First-principles data

Compound & Space group & Theory & Result \\
\hline
Cu3IBr2 & P-3m1 & GGA-PBE & energy of formation -0.1 eV/atom \\
Mg2BiVN4 & I-4m2 & GGA-PBE & density of states at the Fermi level 0.419 states/eV per atom; spin polarisation near the Fermi level 71.65 %; largest spin moment on one atom 0.960 μB \\
Ba4TiMn3O12 & Cmmm & PBE+U & energy of formation -2.7 eV/atom \\
Fe3Ni2 & Fmmm & GGA-PBEsol & calculated band gap 0.0 eV \\